## IrPSe in Pbca
r²SCAN results
calculated volume deformation potential of the minimum direct band gap: -2.23 eV
inverse volume compressibility: 171 GPa

## W2MoSe2S4 in P-6m2
r2SCAN+rVV10 results
calculated volume deformation potential of the minimum direct band gap: -1.49 eV
inverse volume compressibility: 35.9 GPa

## SnGe2O6 in C2/c
r²SCAN results
calculated volume deformation potential of the minimum direct band gap: -4.60 eV
inverse volume compressibility: 76.9 GPa

## Na8Si7O18 in R-3m
r²SCAN results
calculated volume deformation potential of the minimum direct band gap: -6.72 eV
inverse volume compressibility: 131 GPa

## orthorhombic ordered SnSe₀.₅S₀.₅ in #26
r2SCAN+rVV10 results
calculated volume deformation potential of the minimum direct band gap: 4.47 eV
inverse volume compressibility: 29.9 GPa

## triclinic lithium molybdenum sulfide LiMoS₂ in #2
r²SCAN results
calculated volume deformation potential of the minimum direct band gap: -1.13 eV
inverse volume compressibility: 83.1 GPa

## BaAg2MnV2O8 in P-3
r2SCAN+U results
calculated volume deformation potential of the minimum direct band gap: 4.16 eV
logarithmic volume derivative of the magnetic moment: -0.05
inverse volume compressibility: 86.0 GPa

## Sn3MoF9 in Cc
r2SCAN+U results
calculated volume deformation potential of the minimum direct band gap: 1.76 eV
logarithmic volume derivative of the magnetic moment: 0.00
inverse volume compressibility: 13.0 GPa